DFT results

Fe$_2$CoRh in P4/mmm / DFT-r2SCAN (remark: metallic, and in good metals electrons carry most of the heat) / B/G 2.15 / longitudinal sound velocity 6.00 km s⁻¹ / shear-wave speed c$_s$ 3.21 km s⁻¹ / average elastic wave velocity v$_m$ 3.59 km s⁻¹ / Debye temperature T$_D$ 461 K / lower limit of lattice thermal conductivity 1.3 W/(m K)
U$_2$PtC$_2$ in I4/mmm / DFT-r2SCAN (remark: metallic, and in good metals electrons carry most of the heat) / B/G 2.29 / longitudinal sound velocity 4.15 km s⁻¹ / shear-wave speed c$_s$ 2.18 km s⁻¹ / average elastic wave velocity v$_m$ 2.44 km s⁻¹ / Debye temperature T$_D$ 289 K / lower limit of lattice thermal conductivity 0.75 W/(m K)
KInP in C2/m / r²SCAN+rVV10 / B/G 3.08 / longitudinal sound velocity 3.61 km s⁻¹ / shear-wave speed c$_s$ 1.72 km s⁻¹ / average elastic wave velocity v$_m$ 1.93 km s⁻¹ / Debye temperature T$_D$ 188 K / lower limit of lattice thermal conductivity 0.42 W/(m K)
MnO$_3$W in R$\bar{3}$ / r²SCAN+U / B/G 3.27 / longitudinal sound velocity 5.32 km s⁻¹ / shear-wave speed c$_s$ 2.48 km s⁻¹ / average elastic wave velocity v$_m$ 2.79 km s⁻¹ / Debye temperature T$_D$ 366 K / lower limit of lattice thermal conductivity 1.1 W/(m K)